DFT-r2SCAN gives ZnScGaO₄ (R3m) an O c-axis RMS displacement at 298 K of 0.079 Å and an rms thermal displacement of O atoms normal to the c axis at 298 K of 0.074 Å.

r²SCAN+U gives CoFeAlO₄ (P4₁22) an O c-axis RMS displacement at 298 K of 0.067 Å and an rms thermal displacement of O atoms normal to the c axis at 298 K of 0.066 Å.

DFT-r2SCAN predicts that α-lithium gallate (R-3m) has a Li c-axis RMS displacement at 298 K of 0.104 Å, an rms thermal displacement of Li atoms normal to the c axis at 298 K of 0.126 Å, a Ga c-axis RMS displacement at 298 K of 0.071 Å, an rms thermal displacement of Ga atoms normal to the c axis at 298 K of 0.055 Å, an O c-axis RMS displacement at 298 K of 0.071 Å and an rms thermal displacement of O atoms normal to the c axis at 298 K of 0.066 Å.

DFT-r2SCAN gives ordered Ba₀.₅Ca₀.₅Al₂O₄ (Imm2) a Ba rms displacement from equilibrium along a, ⟨u_a²⟩^(1/2), at 298 K of 0.082 Å, a u_rms(Ba) along b at 298 K of 0.083 Å, a Ba c-axis RMS displacement at 298 K of 0.108 Å, a Ca rms displacement from equilibrium along a, ⟨u_a²⟩^(1/2), at 298 K of 0.089 Å, a u_rms(Ca) along b at 298 K of 0.083 Å and a Ca c-axis RMS displacement at 298 K of 0.081 Å.

r²SCAN+U predicts that CrV₂MoO₆ (R3) has a Cr c-axis RMS displacement at 298 K of 0.057 Å, an rms thermal displacement of Cr atoms normal to the c axis at 298 K of 0.055 Å, a V c-axis RMS displacement at 298 K of 0.060 Å, an rms thermal displacement of V atoms normal to the c axis at 298 K of 0.058 Å, a Mo c-axis RMS displacement at 298 K of 0.056 Å and an rms thermal displacement of Mo atoms normal to the c axis at 298 K of 0.054 Å.

DFT-r2SCAN gives scheelite dysprosium vanadate a Dy c-axis RMS displacement at 298 K of 0.062 Å, an rms thermal displacement of Dy atoms normal to the c axis at 298 K of 0.066 Å, a V c-axis RMS displacement at 298 K of 0.069 Å, an rms thermal displacement of V atoms normal to the c axis at 298 K of 0.058 Å, an O c-axis RMS displacement at 298 K of 0.082 Å and an rms thermal displacement of O atoms normal to the c axis at 298 K of 0.082 Å.

DFT-r2SCAN predicts that BaSbO2Cl (Cmcm) has an O rms displacement from equilibrium along a, ⟨u_a²⟩^(1/2), at 298 K of 0.095 Å, a u_rms(O) along b at 298 K of 0.126 Å, an O c-axis RMS displacement at 298 K of 0.093 Å, a Cl rms displacement from equilibrium along a, ⟨u_a²⟩^(1/2), at 298 K of 0.135 Å, a u_rms(Cl) along b at 298 K of 0.140 Å and a Cl c-axis RMS displacement at 298 K of 0.110 Å.

r²SCAN+U gives glaserite-type Na₃Fe(PO₄)₂ a P rms displacement from equilibrium along a, ⟨u_a²⟩^(1/2), at 298 K of 0.074 Å, a u_rms(P) along b at 298 K of 0.070 Å, a P c-axis RMS displacement at 298 K of 0.078 Å, an O rms displacement from equilibrium along a, ⟨u_a²⟩^(1/2), at 298 K of 0.110 Å, a u_rms(O) along b at 298 K of 0.097 Å and an O c-axis RMS displacement at 298 K of 0.104 Å.

r²SCAN+U gives Mg₁₄CoFeO₁₆ (P4/mmm) a Mg c-axis RMS displacement at 298 K of 0.064 Å, an rms thermal displacement of Mg atoms normal to the c axis at 298 K of 0.064 Å, a Co c-axis RMS displacement at 298 K of 0.058 Å, an rms thermal displacement of Co atoms normal to the c axis at 298 K of 0.061 Å, a Fe c-axis RMS displacement at 298 K of 0.064 Å and an rms thermal displacement of Fe atoms normal to the c axis at 298 K of 0.060 Å.

r²SCAN+U gives BaCrF₅ (P2₁2₁2₁) a F rms displacement from equilibrium along a, ⟨u_a²⟩^(1/2), at 298 K of 0.122 Å, a u_rms(F) along b at 298 K of 0.117 Å and a F c-axis RMS displacement at 298 K of 0.112 Å.

r²SCAN+rVV10 gives Ba₂Cd₂O₂TeSe (P3m1) a Ba c-axis RMS displacement at 298 K of 0.119 Å, an rms thermal displacement of Ba atoms normal to the c axis at 298 K of 0.100 Å, a Cd c-axis RMS displacement at 298 K of 0.115 Å, an rms thermal displacement of Cd atoms normal to the c axis at 298 K of 0.127 Å, an O c-axis RMS displacement at 298 K of 0.114 Å and an rms thermal displacement of O atoms normal to the c axis at 298 K of 0.115 Å.

DFT-r2SCAN predicts that ZrNb₂C₂ (Immm) has a C rms displacement from equilibrium along a, ⟨u_a²⟩^(1/2), at 298 K of 0.059 Å, a u_rms(C) along b at 298 K of 0.059 Å and a C c-axis RMS displacement at 298 K of 0.063 Å.